DFT results

According to DD-PBE0 on HSE06 geometries, the Ca–Sc complex (Ca_Al–Sc_Al) in wurtzite AlN (charge 0, spin 1/2, about C1 symmetry, nucleus: Al with 4 N at 1.85 to 1.90 Å, 1.9 Å from the atom with the most spin) has a quadrupole coupling constant C_Q(²⁷Al) of 6.27 MHz and a Voronoi spin population of the atom of -0.005 electrons.